DFT results

AgBiFe₂O₆(O₂) (#1), (1 1 1) surface, top layer a half layer of O, then O and, on the other side, top layer O, then a half layer of O and FeO
functional: DFT-r2SCAN
surface energy γ̄ (mean of top and bottom surfaces): 0.62 J m-2
isotropic part of the mean tensile surface stress: 1.0 N/m

Zr₂Ru₃Sb₂ (#160), (011̄2) surface, top layer a half layer of Ru, then 2 Zr and, on the other side, top layer a half layer of Ru, then 2 Sb
functional: DFT-r2SCAN
surface energy γ̄ (mean of top and bottom surfaces): 1.98 J m-2
isotropic part of the mean tensile surface stress: 1.8 N/m

Al₈Si (#139), (1 1 0) surface, top layer Al₂Si, then 3 Al and, on the other side, top layer 3 Al, then 3 Al
functional: DFT-r2SCAN
surface energy γ̄ (mean of top and bottom surfaces): 1.01 J m-2
isotropic part of the mean tensile surface stress: 2.2 N/m

IrAl₄Ge (#141), (1 0 1) surface, top layer 2 Al, then Ir and, on the other side, top layer Ge, then 2 Al
functional: DFT-r2SCAN
surface energy γ̄ (mean of top and bottom surfaces): 1.41 J m-2
isotropic part of the mean tensile surface stress: 1.0 N/m

Cu₂SiTe₃ (#9), (0 2 1) surface, top layer Cu, then Te, Cu, Te and Cu and, on the other side, top layer Te, then Cu, Te and Si
functional: r2SCAN+rVV10
surface energy γ̄ (mean of top and bottom surfaces): 0.58 J m-2
isotropic part of the mean tensile surface stress: -0.2 N/m

ScRu₆P₄ (#187), (101̄0) surface, top layer 2 P, then Ru and, on the other side, top layer Ru, then 2 Ru
functional: DFT-r2SCAN
surface energy γ̄ (mean of top and bottom surfaces): 2.41 J m-2
isotropic part of the mean tensile surface stress: 1.5 N/m

MgCrO₄ (#12), (0 0 1) surface, top layer O, then Cr and, on the other side, top layer 2 O, then Mg
functional: DFT-r2SCAN
surface energy γ̄ (mean of top and bottom surfaces): 0.44 J m-2
occupied surface-state energy referenced to the valence band top: 0.37 eV
isotropic part of the mean tensile surface stress: 1.3 N/m

YZrSb (#139), (1 0 1) surface, top layer a half layer of Y, then Zr and, on the other side, top layer a half layer of Y, then Sb
functional: r2SCAN+rVV10
surface energy γ̄ (mean of top and bottom surfaces): 1.61 J m-2
isotropic part of the mean tensile surface stress: 1.3 N/m

Sc₂Si₉B₃₆C (#8), (2 0 1̄) surface, top layer Si₃B₃C, then Si and, on the other side, top layer 2 Sc, then Si
functional: DFT-r2SCAN
surface energy γ̄ (mean of top and bottom surfaces): 2.26 J m-2
isotropic part of the mean tensile surface stress: -0.6 N/m

Cu2In2Se3S (C2), (110) surface, ending in S over In and, on the other side, ending in Cu over Se
functional: DFT-r2SCAN
surface energy γ̄ (mean of top and bottom surfaces): 0.48 J m-2
isotropic part of the mean tensile surface stress: 0.0 N/m

La₃Nb₈O₂₄ (#12), (2 0 1̄) surface, top layer a half layer of O, then O and, on the other side, top layer a half layer of O, then Nb₂O₂
functional: DFT-r2SCAN
surface energy γ̄ (mean of top and bottom surfaces): 1.05 J m-2
isotropic part of the mean tensile surface stress: 0.4 N/m

Y3Si4 (Cmcm), (010) surface, ending in 2 Si over Y and, on the other side, ending in Y over 2 Si
functional: DFT-r2SCAN
surface energy γ̄ (mean of top and bottom surfaces): 1.05 J m-2
isotropic part of the mean tensile surface stress: 0.7 N/m

ordered CaIn₄.₅Ga₀.₅ (#123), (0 0 1) surface, top layer Ca, then In and, on the other side, top layer 2 In, then InGa
functional: DFT-r2SCAN
surface energy γ̄ (mean of top and bottom surfaces): 0.48 J m-2
isotropic part of the mean tensile surface stress: 0.8 N/m

Ta3PdCu (I4mm), (103) surface, ending in half a plane of Ta over Cu and, on the other side, ending in half a plane of Ta over Ta, Ta and Pd
functional: DFT-r2SCAN
surface energy γ̄ (mean of top and bottom surfaces): 2.65 J m-2
isotropic part of the mean tensile surface stress: 2.1 N/m

BeCdSn₂As₄ (#121), (1 0 1) surface, top layer a half layer of As, then Sn and, on the other side, top layer a half layer of As, then Cd
functional: r2SCAN+rVV10
surface energy γ̄ (mean of top and bottom surfaces): 0.97 J m-2
isotropic part of the mean tensile surface stress: 1.3 N/m

Hf5Si3N (P63/mcm), (0001) surface, ending in 2 Hf (out of Hf2N) over Hf3Si3 and, on the other side, ending in N (out of Hf2N) over Hf3Si3
functional: DFT-r2SCAN
surface energy γ̄ (mean of top and bottom surfaces): 2.25 J m-2
isotropic part of the mean tensile surface stress: 1.5 N/m

MnC2O4·2H2O (C2/c), (20-1) surface, ending in MnC2O4 over 2 H and, on the other side, ending in 2 H over O
functional: r2SCAN+U+rVV10
surface energy γ̄ (mean of top and bottom surfaces): 0.35 J m-2
isotropic part of the mean tensile surface stress: 0.6 N/m

Sr₈AuN₄ (#166), (0001) surface, top layer 4 Sr, then 4 N and, on the other side, top layer Au, then 4 Sr
functional: r2SCAN+rVV10
surface energy γ̄ (mean of top and bottom surfaces): 0.57 J m-2
isotropic part of the mean tensile surface stress: -0.2 N/m

Ti₅GeSb₂ (#140), (1 1 0) surface, top layer 2 Ti, then Sb and, on the other side, top layer Ti₂Sb₂, then 2 Ti
functional: DFT-r2SCAN
surface energy γ̄ (mean of top and bottom surfaces): 1.70 J m-2
isotropic part of the mean tensile surface stress: 1.9 N/m

Mg₆HfS₈ (#225), (1 0 0) surface, top layer Mg₄S₄, then Mg₂HfS₄ and, on the other side, top layer Mg₂HfS₄, then Mg₄S₄
functional: DFT-r2SCAN
surface energy γ̄ (mean of top and bottom surfaces): 0.50 J m-2
isotropic part of the mean tensile surface stress: 1.3 N/m

orthorhombic Ba₂In₂O₅, (2 1 1) surface, top layer In₂O₃, then O and, on the other side, top layer BaO₂, then Ba
functional: DFT-r2SCAN
surface energy γ̄ (mean of top and bottom surfaces): 1.01 J m-2
isotropic part of the mean tensile surface stress: 1.1 N/m

NiPt₃ (#123), (1 0 0) surface, top layer NiPt, then 2 Pt and, on the other side, top layer 2 Pt, then NiPt
functional: DFT-r2SCAN
surface energy γ̄ (mean of top and bottom surfaces): 2.20 J m-2
isotropic part of the mean tensile surface stress: 2.1 N/m

Y₃ScIn₁₂ (#123), (0 0 1) surface, top layer ScIn, then 2 In and, on the other side, top layer 2 In, then YIn, 2 In, YIn, 2 In and YIn
functional: DFT-r2SCAN
surface energy γ̄ (mean of top and bottom surfaces): 0.84 J m-2
isotropic part of the mean tensile surface stress: 1.7 N/m

CrSn₂ (#70), (0 0 1) surface, top layer Sn, then Sn and, on the other side, top layer Sn, then Cr
functional: DFT-r2SCAN
surface energy γ̄ (mean of top and bottom surfaces): 0.62 J m-2
isotropic part of the mean tensile surface stress: 0.8 N/m